DFT results

PBEsol gives trigonal HgZn₃Se₂Te₂ in P3m1 a bulk modulus K of 52 GPa.

HSE06 gives cubic HfCuSn in F4̄3m a bulk modulus K of 117 GPa.

PBEsol predicts that Sn3Ge8Pb in P3m1 has a bulk modulus K of 54 GPa.

PET-OMat-S (machine-learned potential) predicts that tetragonal CaAuAgGe₂ in I4̄m2 has a bulk modulus K of 68 GPa.

PBEsol predicts that CsKMgSe2 in I-4m2 has a bulk modulus K of 16 GPa.

PBEsol gives MgScRuCu in F-43m a bulk modulus K of 116 GPa.

WC predicts that rhombohedral RbAg₂RhF₆ in R3̄ has a bulk modulus K of 47 GPa.

PBEsol predicts that tetragonal SrAuCuGe₂ in I4̄m2 has a bulk modulus K of 82 GPa.

r2SCAN predicts that HfMnGa in I4mm has a bulk modulus K of 159 GPa.

PBEsol predicts that Sc2S2Se in Immm has a bulk modulus K of 59 GPa.

PET-MAD-S 1.6 (machine-learned potential) gives monoclinic RbAuClF₂ in C2/m (remark: doubtful: it relaxed to a cell whose proportions differ from the given one's by over 8%) a bulk modulus K of 15 GPa.

rigid-ion Morse (force field) predicts that triclinic Sr₄SnSi₂GeO₁₂ in P1 has a bulk modulus K of 45 GPa.

PBEsol predicts that tetragonal ZrTiZnGa in I4̄m2 has a bulk modulus K of 121 GPa.

PBEsol predicts that MgTiPt2 in P4/mmm has a bulk modulus K of 158 GPa.

PBEsol predicts that CaLaZn3In in P3m1 has a bulk modulus K of 49 GPa.

PBEsol gives tetragonal Pd₅AgS in P4/mmm a bulk modulus K of 174 GPa.

PBEsol gives orthorhombic HfZrGe₂O₈ in Cmmm a bulk modulus K of 221 GPa.

PET-MAD-S 1.6 (machine-learned potential) gives trigonal NaSrRhF₆ in P312 a bulk modulus K of 57 GPa.

HSE06 predicts that hexagonal LuCuCd in P6₃/mmc has a bulk modulus K of 68 GPa.

SevenNet-l3i5 (machine-learned potential) predicts that orthorhombic HfTiB₄ in Pmmm has a bulk modulus K of 254 GPa.

PBEsol gives trigonal ZrNiAgAl in P3̄m1 a bulk modulus K of 140 GPa.

HSE06 predicts that hexagonal ZrCo₃Si₂ in P6/mmm has a bulk modulus K of 224 GPa.

MACE-MPA-0 (machine-learned potential) predicts that monoclinic Sr₂ZnAsSb in P2₁/m has a bulk modulus K of 30 GPa.

PBEsol predicts that trigonal In₂GaPSb₂ in P3m1 has a bulk modulus K of 51 GPa.